We ran RPBE on InP (F-43m) (in tension along [100], other stresses relaxed) and found that its true stress σ at a tensile strain of 1% is 0.55 GPa, its true stress σ at a tensile strain of 2.5% is 1.41 GPa, its true stress σ at a tensile strain of 5% is 2.94 GPa, its true stress σ at a tensile strain of 7.5% is 4.52 GPa, its true stress σ at a tensile strain of 10% is 6.16 GPa and its true stress σ at a tensile strain of 12.5% is 7.79 GPa.

We ran r2SCAN on NiAl (Pm-3m) (in tension along [111], other stresses relaxed) (remark: past the first instability in r2SCAN) and found that its true stress σ at a tensile strain of 30% is 25.4 GPa.

When an ordered alloy formed by replacing 1 out of every 32 Si atoms with C in Si (Fd-3m) (neutral Si31C cell of symmetry I-43m, in tension along [111], other stresses relaxed) is calculated with RPBE, the true stress σ at a tensile strain of 1% is 1.78 GPa, the true stress σ at a tensile strain of 2.5% is 4.36 GPa, the true stress σ at a tensile strain of 5% is 8.35 GPa, the true stress σ at a tensile strain of 7.5% is 11.8 GPa, the true stress σ at a tensile strain of 8.8% is 13.4 GPa and the true stress σ at a tensile strain of 10% is 14.7 GPa.

When PtAl<sub>2</sub> (Fm-3m) (fluorite-type structure, in tension along [110], other stresses relaxed) is calculated with PBEsol, the true stress σ at a tensile strain of 1% is 1.27 GPa, the true stress σ at a tensile strain of 2.5% is 3.35 GPa, the true stress σ at a tensile strain of 5% is 7.20 GPa, the true stress σ at a tensile strain of 7.5% is 11.2 GPa, the true stress σ at a tensile strain of 10% is 14.9 GPa and the true stress σ at a tensile strain of 12.5% is 18.2 GPa.